First-principles data

rocksalt CsCl was studied in r²SCAN, where its net magnetization equals 0.00 μB/atom.